Formula	Space group	Case	Functional	Remark	ΔE_sub [eV]
Al₅N₄As	Cm, no. 8	indium-on-aluminum substitution (In_Al) (next to 4 N), 1 out of 15	PET-MAD-S 1.6 (machine-learned potential)	-	2.8
BaSrAgSb	F-43m	Ge substituting for Sb, 1 in 8	TM	doubtful	1.2
TaNi₅	F4̄3m, no. 216	copper-on-nickel substitution (Cu_Ni) (16-fold site), 1 out of 20	PET-OMat-S (machine-learned potential)	-	0.1
V-phase Sc₂AlSi₂	-	cadmium-on-aluminum substitution (Cd_Al), 1 out of 6	LDA+SOC	-	0.4
Nb6SnSe8	P-3	Cl substituting for Se (6-fold site), 1 in 16	BEEF-vdW	doubtful: it includes the strain energy of another functional's geometry	0.6
CuAlSe₂	P4₂/m, no. 84	cadmium-on-copper substitution (Cd_Cu), 1 out of 8	r2SCAN+D3(BJ)-ATM	doubtful: it includes the strain energy of another functional's geometry	0.6
Y2CdGe2	P4/mbm	Zn substituting for Cd, 1 in 6	BEEF-vdW	doubtful: it includes the strain energy of another functional's geometry	0.1
IrNi₃Si₄	R3, no. 146	manganese-on-nickel substitution (Mn_Ni), 1 out of 12	N12	doubtful: it includes the strain energy of another functional's geometry	-0.7
gamma-VH₂	-	molybdenum-on-vanadium substitution (Mo_V), 1 out of 16	HSE	doubtful: it includes the strain energy of another functional's geometry	1.0
Ni₂Sn	P6₃/mmc, no. 194	iron-on-nickel substitution (Fe_Ni) (11-fold site), 1 out of 24	GGA-PBEsol	-	0.9
NaNbO₃	R3c, no. 161	mercury-on-sodium substitution (Hg_Na), 1 out of 8	HSE	doubtful: it includes the strain energy of another functional's geometry	4.7
YSc₃Cu₄	P4/mmm, no. 123	tantalum-on-scandium substitution (Ta_Sc) (site 3 of 3), 1 out of 12	GGA-PBEsol	-	1.2
Al₈C₃N₄	R3̄m, no. 166	fluorine-on-nitrogen substitution (F_N) (site 2 of 2), 1 out of 12	GGA-PBEsol	-	0.4
Y₂Sc₃InN₆	Pmmm, no. 47	cadmium-on-indium substitution (Cd_In), 1 out of 4	vdW-DF3-opt1	doubtful: it includes the strain energy of another functional's geometry	1.1
BaNiSnGe₂	I4mm, no. 107	silver-on-nickel substitution (Ag_Ni), 1 out of 5	r²SCAN	-	0.1
ZrSiO4	I41/amd	Pd substituting for Si, 1 in 6	HSE	doubtful: it includes the strain energy of another functional's geometry	11.5